Computed values

Task: estimate the r²SCAN+rVV10 result for the reaction HfCpCl3 → Hf(C5H5)Cl2* + Cl* (HfCpCl3 = trichloro(cyclopentadienyl)hafnium) at a full inhibitor layer of bis(dimethylamino)dimethylsilane (bound by SiMe2(NMe2)2 → SiC4H12N* + C2H6N*; 1.3 per nm²) on bare W(110) slab (surface cell area 1.48 nm²) (remark: not checked against measurements).
Answer: transition-state energy (relative to the separated reactants) 0.65 eV, activation barrier (from the adsorbed state) 1.22 eV and reaction energy (from the separated reactants to the adsorbed products) 0.48 eV